| Formula | Case | Functional | Remark | Deepest penetration of the helium projectile beneath the uppermost slab atom (negative if it stays above that atom) [angstrom] | Projectile–W distance of closest approach [angstrom] | Maximum W recoil energy in the slab [eV] |
|---|---|---|---|---|---|---|
| bare W(100) | one impact of a neutral 15 eV He atom, incident along the normal, on a line that passes 1.29 Å from W at the top and 1.64 Å from W at the top, slab at 0 K | r2SCAN molecular dynamics | one trajectory, not a mean | 0.60 | 1.19 | 1.17 |